compound, symmetry, system, method, remark, smallest-magnitude principal value of the ¹¹⁹Sn hyperfine tensor [MHz], intermediate-magnitude principal value of the ¹¹⁹Sn hyperfine tensor [MHz], largest-magnitude principal value of the ¹¹⁹Sn hyperfine tensor [MHz]
rutile SnO2, -, "carbon atom occupying an oxygen lattice site (C(O)), charge -1, spin 1/2, about C2v symmetry, nucleus: Sn with 6 O at 2.03 to 2.07 Å, 4.85 Å from the atom with the most spin, mean of 4 alike", HSE, "rough, as it's sensitive to the k-mesh; the isotropic part lacks core polarization", -22.4, -22.6, -27.2
diamond cubic Si, -, "carbon–tin complex (C(i)–Sn(Si)), charge -1, spin 1/2, about Cs symmetry, nucleus: Sn with 4 Si at 2.55 to 2.63 Å, part of the defect, 3.24 Å from the atom with the most spin", HSE, probably depends on the cell's size; the isotropic part lacks core polarization, -478, -534, -568
monoclinic ZnGaInO4, P2/m, "vacancy–tin complex (Va(In)–Sn(In)), Ga and Zn ordered in rows, charge -1, spin 1/2, on the In site with 6 O at a mean 2.19 Å and the In site with 6 O at a mean 2.19 Å, about C1 symmetry, nucleus: Sn with 6 O at 1.98 to 2.19 Å, part of the defect, 5.31 Å from the atom with the most spin", HSE, the isotropic part lacks core polarization, 1.56, 2.18, 2.30